We ran LDA on intermetallic Cu3Ag4AuAl in Cm, #8 (remark: doubtful: it includes the strain energy of another functional's geometry) and found that its energy of mixing from Ag4Au4Al and Cu4Ag4Al in the Cm structure is -1.971 meV/atom.